Simulation summary

Crystal & System & Method & Remark & Sole stable charge state within the Si0.5Ge0.5 band gap [e] \\
\hline
O vacancy with added S near the interface of SiO2 on Si0.5Ge0.5(001) strained to Si & 0.3 Å deep in Si0.5Ge0.5, measured from interface 1 & DFT-HSE06 & one site in one model; shallow levels aren't counted & 0.00 \\
Ge on Si's site near the interface of pseudomorphic Si0.5Ge0.5 on Si(001) & Si side of interface 1, 0.7 Å in, 1×Ge + 3×Si bonding & TASK & one site in one model; shallow levels aren't counted & 0.00 \\